First-principles data

* Ge vacancy close to the interface of a Si0.5Ge0.5 epilayer pseudomorphically strained to Si(001), Si0.5Ge0.5 side of interface 1, d = 3.5 Å, NN = 2 Ge + 2 Si: hybrid DFT (HSE06) (remark: one site in one model; a nearby site is lower; a lower state of another sort isn't counted; this method missed its lab check) vertical charge transition level above the Si0.5Ge0.5 VBM (charge 0 → -1) 0.47 eV, reorganisation energy released in charge state -1 after vertical charge transition from 0 0.15 eV, vertical charge transition level above the Si0.5Ge0.5 VBM (charge -1 → 0) 0.17 eV, reorganisation energy released in charge state 0 after vertical charge transition from -1 0.14 eV, ΔQ (0/-1) 3.1 amu^½ Å
* undercoordinated Si atom with one dangling bond and one bond each to Ge, O and Si in the vicinity of the interface of SiO2 with strained Si0.5Ge0.5(001) lattice-matched to Si, Si0.5Ge0.5 side of interface 2, d = 0.7 Å: hybrid DFT (HSE06) (remark: one site in one model; this method failed its lab check on Si and SiC) vertical charge transition level above the Si0.5Ge0.5 VBM (charge +1 → 0) 0.45 eV, reorganisation energy released in charge state 0 after vertical charge transition from +1 0.33 eV, vertical charge transition level above the Si0.5Ge0.5 VBM (charge 0 → +1) -0.37 eV, reorganisation energy released in charge state +1 after vertical charge transition from 0 0.48 eV, ΔQ (+1/0) 3.2 amu^½ Å